First-principles data

| Crystal | Symmetry | System | Functional | Indium-115 quadrupole coupling constant eQV_zz/h [MHz] | Atomic spin population (Voronoi partitioning) [electrons] |
|---|---|---|---|---|---|
| bixbyite indium oxide | Ia3̄, #206 | silicon–molybdenum complex (Si_In–Mo_In), charge +2, spin 1, on the In site with 6 O at a mean 2.19 Å and the In site with 6 O at a mean 2.19 Å, about C1 symmetry, nucleus: In with 6 O at 2.12 to 2.33 Å, 3.4 Å from the atom with the most spin | r2SCAN on HSE06 geometries | -108 | 0.004 |